formula	case	functional	remark	E_act (adsorbed reactants → TS) [eV]	transition-state energy minus the sum of the isolated reactant energies [eV]	reverse barrier height [eV]	overall E_a (max. rise from any state to a later state) [eV]
a-SiO2 with 4.1 F atoms/nm²	etch step (*O)3SiF + CF2(g) → (*O)2SiF-CF2-*O (CF2 inserting into the Si-O back bond), reacting Si (initial bonds F 1.56, O 1.61, O 1.62, O 1.64 Å, 1.62 Å bond broken), 1.45 nm² cell area	r2SCAN+rVV10	this method missed its lab check on barriers; one patch of a glass that a learned potential made; one site of one small amorphous model; the surface is metastable, as it has a lower form	0.61	0.26	1.65	0.61